{"formula": "substitutional Cu on the Ti site at the Σ5 (210)/[001] STGB of rock-salt TiN", "case": "segregation site: most open Ti, boundary area per solute atom = 0.80 nm²", "xc": "r2SCAN", "remark": "not checked against measurements", "energy of the segregated solute minus that of the solute on a substitutional site in bulk TiN [eV]": -0.88}